Relaxed structures from a DFT study of Zn on Ge's site at the Lomer edge dislocation in Ge (Fd-3m)

They can include metastable forms and reference structures, such as a clean host or a free molecule. Learned potentials proposed many of the starting structures, and made any amorphous part.

The defect in the dipole's cell (Ge559Zn, charge +1), relaxed in r2SCAN:
560
Lattice="19.962 -20.1924 -2.0262 19.9653 20.1924 1.9898 0 0 16.0607" pbc="T T T"
Ge 34.796 -4.944 -0.05
Ge 30.608 -4.734 -0.121
Ge 27.801 -0.563 -0.067
Ge 33.421 -0.563 -0.071
Ge 20.052 -18.037 -0.022
Ge 22.153 -16.592 -0.026
Ge 18.173 -16.546 -0.022
Ge 20.502 -12.269 -0.025
Ge 24.509 -12.268 -0.028
Ge 16.6 -12.211 -0.022
Ge 12.662 -12.088 -0.017
Ge 10.644 -10.767 -0.011
Ge 14.67 -10.767 -0.019
Ge 18.571 -10.791 -0.023
Ge 22.508 -10.815 -0.028
Ge 26.571 -10.839 -0.03
Ge 8.64 -6.777 -0.008
Ge 12.639 -6.776 -0.015
Ge 16.52 -6.608 -0.021
Ge 20.402 -6.483 -0.027
Ge 24.446 -6.435 -0.031
Ge 28.594 -6.288 -0.015
Ge 32.624 -6.289 -0.018
Ge 10.64 -5.481 -0.011
Ge 6.772 -5.27 -0.007
Ge 14.509 -5.269 -0.014
Ge 18.362 -5.052 -0.023
Ge 22.347 -5.025 -0.028
Ge 26.421 -4.943 -0.045
Ge 9.393 -1.315 -0.011
Ge 11.886 -1.316 -0.009
Ge 5.638 -0.823 -0.004
Ge 15.641 -0.822 -0.018
Ge 1.608 -0.744 -0.002
Ge 19.677 -0.743 -0.022
Ge 23.726 -0.686 -0.03
Ge 37.493 -0.686 -0.04
Ge 30.612 -3.28 1.946
Ge 19.676 -19.444 1.984
Ge 22.342 -15.159 1.982
Ge 18.368 -15.131 1.986
Ge 20.402 -13.696 1.983
Ge 24.427 -13.736 1.98
Ge 16.524 -13.583 1.986
Ge 10.64 -9.43 1.996
Ge 14.667 -9.426 1.988
Ge 18.571 -9.395 1.984
Ge 22.512 -9.36 1.979
Ge 26.576 -9.343 1.984
Ge 30.608 -9.326 1.978
Ge 8.624 -8.109 2
Ge 12.66 -8.108 1.994
Ge 16.598 -7.98 1.988
Ge 20.5 -7.913 1.982
Ge 24.511 -7.909 1.976
Ge 28.576 -7.823 1.971
Ge 10.639 -4.179 1.996
Ge 6.865 -3.908 2.001
Ge 14.414 -3.907 1.992
Ge 18.166 -3.635 1.982
Ge 22.16 -3.589 1.977
Ge 26.285 -3.486 1.967
Ge 34.935 -3.489 1.965
Ge 8.867 -2.604 1.996
Ge 12.412 -2.605 1.999
Ge 5.187 -2.22 2.002
Ge 16.094 -2.218 1.991
Ge 20.054 -2.15 1.987
Ge 24.085 -2.105 1.98
Ge 37.133 -2.106 1.966
Ge 28.258 -1.96 1.959
Ge 32.963 -1.961 1.952
Ge 8.276 1.971 2
Ge 13.006 1.971 1.994
Ge 4.11 2.111 2.002
Ge 17.174 2.11 1.991
Ge 21.198 2.153 1.986
Ge 25.146 2.222 1.984
Ge 36.075 2.224 1.971
Ge 28.84 2.598 1.965
Ge 32.383 2.597 1.969
Ge 10.639 3.245 1.996
Ge 6.304 3.497 1.998
Ge 14.978 3.495 1.995
Ge 19.096 3.597 1.994
Ge 23.082 3.643 1.994
Ge 26.839 3.902 1.983
Ge 34.384 3.903 1.971
Ge 30.612 4.175 1.975
Ge 8.623 7.835 1.997
Ge 12.665 7.834 1.995
Ge 16.742 7.921 1.994
Ge 20.749 7.919 1.991
Ge 24.651 7.978 1.986
Ge 28.589 8.103 1.981
Ge 10.643 9.348 1.993
Ge 14.677 9.351 1.993
Ge 18.742 9.373 1.993
Ge 22.68 9.398 1.989
Ge 26.582 9.423 1.986
Ge 24.727 13.582 1.987
Ge 20.848 13.705 1.992
Ge 16.808 13.754 1.992
Ge 22.887 15.136 1.988
Ge 18.906 15.164 1.988
Ge 20.05 -18.039 3.994
Ge 18.168 -16.55 3.99
Ge 22.151 -16.593 3.988
Ge 20.503 -12.267 3.99
Ge 24.505 -12.272 3.99
Ge 16.599 -12.211 3.994
Ge 12.661 -12.088 3.999
Ge 10.644 -10.767 4.004
Ge 14.67 -10.767 3.996
Ge 18.571 -10.791 3.992
Ge 22.508 -10.814 3.987
Ge 26.568 -10.847 3.989
Ge 8.64 -6.777 4.007
Ge 12.639 -6.776 4
Ge 16.521 -6.608 3.994
Ge 20.403 -6.483 3.988
Ge 24.439 -6.443 3.985
Ge 28.566 -6.304 3.981
Ge 32.652 -6.306 3.979
Ge 10.639 -5.481 4.005
Ge 6.772 -5.27 4.008
Ge 14.509 -5.269 4.001
Ge 18.363 -5.052 3.993
Ge 22.347 -5.025 3.988
Ge 26.411 -4.945 3.981
Ge 34.806 -4.948 3.976
Ge 30.609 -4.76 3.979
Ge 9.393 -1.315 4.003
Ge 11.886 -1.316 4.006
Ge 5.636 -0.823 4.011
Ge 15.643 -0.822 3.997
Ge 1.604 -0.745 4.013
Ge 19.68 -0.745 3.993
Ge 23.73 -0.69 3.987
Ge 37.488 -0.691 3.976
Ge 27.837 -0.559 3.975
Ge 33.386 -0.56 3.97
Ge 7.863 0.555 4.007
Ge 13.417 0.555 4.002
Ge 3.757 0.693 4.009
Ge 17.525 0.693 4
Ge 21.576 0.747 3.996
Ge 25.614 0.826 3.991
Ge 35.609 0.827 3.975
Ge 29.365 1.316 3.98
Ge 31.859 1.315 3.983
Ge 10.642 4.78 4.004
Ge 6.439 4.96 4.006
Ge 14.846 4.958 4.002
Ge 18.908 5.031 4
Ge 22.884 5.057 3.999
Ge 26.74 5.265 3.988
Ge 34.479 5.266 3.979
Ge 30.611 5.476 3.983
Ge 8.592 6.315 4.004
Ge 12.691 6.313 4.002
Ge 16.82 6.453 4.002
Ge 20.849 6.492 4.001
Ge 24.73 6.607 3.995
Ge 28.612 6.772 3.989
Ge 32.61 6.774 3.981
Ge 14.677 10.847 4.007
Ge 18.74 10.827 4
Ge 22.679 10.794 3.997
Ge 26.581 10.764 3.993
Ge 24.652 12.21 3.994
Ge 16.74 12.28 3.996
Ge 20.751 12.276 3.998
Ge 12.675 12.368 3.994
Ge 19.092 16.599 3.998
Ge 23.079 16.554 3.998
Ge 21.197 18.04 3.993
Ge 19.676 -19.444 6.001
Ge 22.339 -15.161 5.998
Ge 18.367 -15.131 5.998
Ge 20.401 -13.696 5.996
Ge 24.424 -13.741 5.995
Ge 16.524 -13.583 6.001
Ge 10.64 -9.43 6.011
Ge 14.667 -9.426 6.003
Ge 18.572 -9.395 5.999
Ge 22.511 -9.362 5.995
Ge 26.577 -9.34 5.994
Ge 30.607 -9.329 5.993
Ge 8.623 -8.109 6.015
Ge 12.66 -8.107 6.009
Ge 16.598 -7.98 6.003
Ge 20.5 -7.912 5.997
Ge 24.51 -7.91 5.995
Ge 28.583 -7.816 5.994
Ge 10.639 -4.179 6.012
Ge 6.865 -3.908 6.016
Ge 14.414 -3.907 6.007
Ge 18.167 -3.635 5.998
Ge 22.161 -3.591 5.995
Ge 26.281 -3.49 5.993
Ge 34.939 -3.492 5.991
Ge 30.612 -3.247 5.992
Ge 8.867 -2.604 6.011
Ge 12.412 -2.605 6.014
Ge 5.186 -2.22 6.017
Ge 16.094 -2.218 6.007
Ge 20.055 -2.15 6.003
Ge 24.084 -2.104 5.999
Ge 37.134 -2.105 5.985
Ge 28.252 -1.96 5.995
Ge 32.969 -1.961 5.989
Ge 8.275 1.971 6.015
Ge 13.007 1.97 6.009
Ge 4.108 2.111 6.018
Ge 17.176 2.11 6.006
Ge 21.201 2.152 6.002
Ge 25.156 2.216 5.999
Ge 36.064 2.219 5.986
Ge 28.839 2.601 5.99
Ge 32.384 2.601 5.994
Ge 10.639 3.243 6.011
Ge 6.303 3.497 6.013
Ge 14.979 3.494 6.01
Ge 19.098 3.596 6.008
Ge 23.087 3.638 6.007
Ge 26.839 3.906 5.999
Ge 34.384 3.907 5.987
Ge 30.612 4.178 5.993
Ge 8.622 7.831 6.013
Ge 12.666 7.83 6.011
Ge 16.745 7.917 6.011
Ge 20.748 7.921 6.007
Ge 24.652 7.979 6.002
Ge 28.59 8.103 5.996
Ge 10.643 9.343 6.009
Ge 14.68 9.344 6.01
Ge 18.741 9.373 6.008
Ge 22.68 9.398 6.005
Ge 26.583 9.423 6.001
Ge 24.726 13.582 6.002
Ge 16.815 13.745 6.007
Ge 20.848 13.704 6.007
Ge 22.886 15.136 6.004
Ge 18.905 15.165 6.004
Ge 20.051 -18.038 8.011
Ge 22.152 -16.594 8.005
Ge 18.172 -16.546 8.002
Ge 20.502 -12.27 8.005
Ge 24.505 -12.272 8.001
Ge 16.599 -12.211 8.01
Ge 12.661 -12.088 8.015
Ge 10.644 -10.767 8.019
Ge 14.67 -10.767 8.011
Ge 18.571 -10.792 8.007
Ge 22.507 -10.816 8.004
Ge 26.568 -10.846 8.001
Ge 8.64 -6.777 8.023
Ge 12.639 -6.776 8.016
Ge 16.521 -6.608 8.01
Ge 20.403 -6.483 8.004
Ge 24.439 -6.443 8.004
Ge 28.566 -6.305 8.006
Ge 32.652 -6.306 8.004
Ge 10.639 -5.481 8.02
Ge 6.772 -5.27 8.023
Ge 14.509 -5.268 8.016
Ge 18.363 -5.052 8.009
Ge 22.347 -5.025 8.006
Ge 26.411 -4.946 8.008
Ge 34.806 -4.948 8.003
Ge 30.609 -4.761 8.005
Ge 9.393 -1.315 8.019
Ge 11.886 -1.316 8.021
Ge 5.636 -0.823 8.026
Ge 15.643 -0.822 8.012
Ge 1.603 -0.746 8.029
Ge 19.68 -0.745 8.009
Ge 23.73 -0.69 8.008
Ge 37.488 -0.691 7.997
Ge 27.837 -0.559 8.014
Ge 33.386 -0.559 8.009
Ge 7.862 0.555 8.022
Ge 13.416 0.555 8.017
Ge 3.757 0.693 8.024
Ge 17.525 0.693 8.015
Ge 21.576 0.747 8.013
Ge 25.614 0.826 8.01
Ge 35.609 0.827 7.994
Ge 29.365 1.316 8.001
Ge 31.859 1.316 8.004
Ge 10.642 4.778 8.019
Ge 6.438 4.958 8.021
Ge 14.847 4.956 8.017
Ge 18.909 5.028 8.015
Ge 22.884 5.057 8.011
Ge 26.74 5.264 8.006
Ge 34.479 5.266 7.997
Ge 30.61 5.476 8.002
Ge 8.592 6.312 8.02
Ge 12.691 6.31 8.018
Ge 16.823 6.448 8.017
Ge 20.849 6.492 8.014
Ge 24.73 6.607 8.011
Ge 28.612 6.772 8.005
Ge 32.61 6.774 7.997
Ge 18.74 10.825 8.017
Ge 22.679 10.794 8.012
Ge 26.58 10.764 8.008
Ge 14.676 10.85 8.017
Ge 24.652 12.21 8.009
Ge 16.742 12.279 8.016
Ge 20.75 12.276 8.014
Ge 12.669 12.375 8.017
Ge 19.092 16.597 8.015
Ge 23.079 16.554 8.013
Ge 21.196 18.04 8.009
Ge 19.678 -19.445 10.016
Ge 22.342 -15.159 10.013
Ge 18.367 -15.133 10.015
Ge 20.401 -13.697 10.012
Ge 24.427 -13.736 10.011
Ge 16.524 -13.583 10.017
Ge 10.64 -9.43 10.026
Ge 14.667 -9.426 10.018
Ge 18.571 -9.395 10.014
Ge 22.512 -9.361 10.011
Ge 26.576 -9.343 10.005
Ge 30.607 -9.327 10.008
Ge 8.623 -8.109 10.03
Ge 12.66 -8.108 10.024
Ge 16.598 -7.98 10.018
Ge 20.499 -7.913 10.013
Ge 24.511 -7.91 10.014
Ge 28.577 -7.823 10.017
Ge 10.639 -4.179 10.027
Ge 6.865 -3.908 10.032
Ge 14.414 -3.907 10.022
Ge 18.167 -3.635 10.014
Ge 22.16 -3.589 10.013
Ge 26.286 -3.487 10.019
Ge 34.935 -3.489 10.016
Ge 30.612 -3.28 10.038
Ge 8.867 -2.604 10.026
Ge 12.412 -2.605 10.029
Ge 5.186 -2.219 10.033
Ge 16.094 -2.217 10.022
Ge 20.054 -2.15 10.019
Ge 24.085 -2.104 10.019
Ge 37.133 -2.106 10.005
Ge 28.259 -1.96 10.032
Ge 32.963 -1.961 10.026
Ge 8.275 1.971 10.03
Ge 13.006 1.97 10.025
Ge 4.109 2.111 10.033
Ge 17.174 2.11 10.021
Ge 21.198 2.152 10.018
Ge 25.146 2.221 10.014
Ge 36.075 2.224 10
Ge 28.84 2.597 10.015
Ge 32.383 2.597 10.018
Ge 10.639 3.243 10.027
Ge 6.303 3.496 10.029
Ge 14.978 3.494 10.026
Ge 19.097 3.596 10.024
Ge 23.082 3.642 10.019
Ge 26.839 3.902 10.015
Ge 34.384 3.903 10.003
Ge 30.612 4.175 10.01
Ge 8.622 7.831 10.027
Ge 12.666 7.83 10.025
Ge 16.744 7.917 10.022
Ge 20.749 7.919 10.022
Ge 24.652 7.978 10.017
Ge 28.589 8.103 10.012
Ge 10.643 9.343 10.028
Ge 14.681 9.343 10.023
Ge 18.742 9.372 10.024
Ge 22.68 9.397 10.02
Ge 26.582 9.423 10.016
Ge 24.726 13.582 10.018
Ge 16.815 13.745 10.026
Ge 20.848 13.704 10.023
Ge 22.886 15.136 10.02
Ge 18.905 15.165 10.023
Ge 20.052 -18.037 12.024
Ge 22.153 -16.593 12.019
Ge 18.169 -16.55 12.021
Ge 20.502 -12.269 12.021
Ge 24.508 -12.268 12.018
Ge 16.6 -12.211 12.025
Ge 12.662 -12.088 12.03
Ge 10.644 -10.768 12.034
Ge 14.67 -10.767 12.027
Ge 18.571 -10.791 12.022
Ge 22.508 -10.815 12.019
Ge 26.571 -10.839 12.019
Ge 8.64 -6.777 12.038
Ge 12.638 -6.776 12.031
Ge 16.52 -6.608 12.025
Ge 20.402 -6.483 12.019
Ge 24.446 -6.435 12.019
Ge 28.594 -6.288 12.003
Ge 32.623 -6.289 12
Ge 10.639 -5.481 12.035
Ge 6.772 -5.27 12.039
Ge 14.509 -5.268 12.031
Ge 18.362 -5.052 12.024
Ge 22.347 -5.025 12.022
Ge 26.42 -4.943 12.034
Ge 34.796 -4.945 12.03
Ge 9.393 -1.316 12.034
Ge 11.885 -1.316 12.037
Ge 5.638 -0.823 12.041
Ge 15.64 -0.822 12.028
Ge 1.607 -0.744 12.044
Ge 19.676 -0.743 12.024
Ge 23.726 -0.686 12.024
Ge 37.493 -0.687 12.014
Ge 33.421 -0.563 12.05
Ge 7.863 0.555 12.038
Ge 13.415 0.555 12.033
Ge 3.76 0.693 12.04
Ge 17.523 0.693 12.03
Ge 21.573 0.746 12.027
Ge 25.61 0.832 12.016
Ge 35.614 0.833 11.999
Ge 29.361 1.294 12.016
Ge 31.863 1.294 12.019
Ge 10.642 4.78 12.035
Ge 6.439 4.96 12.037
Ge 14.846 4.958 12.033
Ge 18.907 5.031 12.03
Ge 22.884 5.055 12.028
Ge 26.739 5.262 12.021
Ge 34.48 5.265 12.012
Ge 30.611 5.477 12.016
Ge 8.592 6.314 12.036
Ge 12.691 6.313 12.034
Ge 16.82 6.453 12.033
Ge 20.85 6.491 12.031
Ge 24.73 6.606 12.026
Ge 28.611 6.771 12.02
Ge 32.611 6.773 12.012
Ge 14.677 10.847 12.027
Ge 18.74 10.827 12.032
Ge 22.679 10.794 12.027
Ge 26.58 10.764 12.024
Ge 24.652 12.21 12.025
Ge 16.74 12.28 12.035
Ge 20.75 12.276 12.03
Ge 12.675 12.368 12.041
Ge 19.092 16.599 12.033
Ge 23.08 16.554 12.029
Ge 21.197 18.04 12.025
Ge 30.608 -4.734 12.104
Ge 27.802 -0.564 12.055
Ge 19.679 -19.445 14.03
Ge 22.342 -15.158 14.028
Ge 18.367 -15.133 14.029
Ge 20.401 -13.697 14.027
Ge 24.428 -13.736 14.026
Ge 16.524 -13.583 14.031
Ge 10.64 -9.43 14.041
Ge 14.667 -9.426 14.034
Ge 18.572 -9.395 14.029
Ge 22.513 -9.36 14.025
Ge 26.584 -9.331 14.025
Ge 30.608 -9.316 14.023
Ge 8.623 -8.109 14.045
Ge 12.66 -8.108 14.039
Ge 16.598 -7.98 14.034
Ge 20.5 -7.912 14.028
Ge 24.512 -7.908 14.025
Ge 28.584 -7.8 14.024
Ge 10.639 -4.179 14.042
Ge 6.867 -3.908 14.047
Ge 14.412 -3.907 14.037
Ge 18.162 -3.634 14.029
Ge 22.15 -3.586 14.025
Ge 26.288 -3.443 14.023
Ge 34.931 -3.445 14.021
Zn 30.616 -3.168 14.022
Ge 8.867 -2.604 14.041
Ge 12.412 -2.605 14.045
Ge 5.189 -2.219 14.048
Ge 16.091 -2.217 14.037
Ge 20.047 -2.15 14.034
Ge 24.076 -2.112 14.029
Ge 37.142 -2.113 14.016
Ge 28.301 -1.986 14.027
Ge 32.921 -1.985 14.018
Ge 8.276 1.972 14.045
Ge 13.006 1.971 14.04
Ge 4.11 2.112 14.048
Ge 17.174 2.11 14.036
Ge 21.198 2.153 14.032
Ge 25.15 2.216 14.029
Ge 36.071 2.219 14.016
Ge 28.843 2.595 14.02
Ge 32.38 2.595 14.024
Ge 10.639 3.244 14.042
Ge 6.304 3.497 14.044
Ge 14.978 3.495 14.041
Ge 19.096 3.597 14.039
Ge 23.086 3.639 14.037
Ge 26.841 3.899 14.029
Ge 34.382 3.9 14.017
Ge 30.612 4.175 14.023
Ge 8.623 7.835 14.043
Ge 12.665 7.834 14.041
Ge 16.742 7.921 14.04
Ge 20.749 7.919 14.037
Ge 24.651 7.978 14.032
Ge 28.589 8.103 14.027
Ge 10.643 9.348 14.045
Ge 14.677 9.351 14.041
Ge 18.742 9.373 14.04
Ge 22.679 9.398 14.035
Ge 26.582 9.423 14.032
Ge 24.726 13.582 14.033
Ge 20.848 13.705 14.038
Ge 16.809 13.754 14.042
Ge 22.887 15.136 14.035
Ge 18.905 15.164 14.039
Ge 13.416 0.555 16.048
Ge 17.523 0.693 16.045
Ge 21.573 0.746 16.042
Ge 25.609 0.832 16.046
Ge 35.614 0.833 16.03
Ge 29.361 1.294 16.026
Ge 31.863 1.293 16.028
Ge 10.642 4.781 16.05
Ge 14.846 4.958 16.048
Ge 18.907 5.031 16.045
Ge 22.884 5.055 16.042
Ge 26.74 5.263 16.034
Ge 34.48 5.265 16.025
Ge 30.611 5.477 16.029
Ge 12.691 6.314 16.048
Ge 16.819 6.453 16.048
Ge 20.85 6.491 16.046
Ge 24.73 6.606 16.041
Ge 28.611 6.772 16.035
Ge 32.611 6.773 16.027
Ge 18.739 10.828 16.047
Ge 22.678 10.794 16.043
Ge 26.58 10.764 16.039
Ge 14.668 10.859 16.047
Ge 24.652 12.21 16.04
Ge 16.739 12.281 16.046
Ge 20.75 12.276 16.044
Ge 12.668 12.392 16.048
Ge 19.102 16.603 16.046
Ge 23.084 16.555 16.044
Ge 21.204 18.04 16.04
Ge 7.864 0.555 16.053
Ge 3.76 0.694 16.055
Ge 6.439 4.96 16.052
Ge 8.592 6.316 16.051
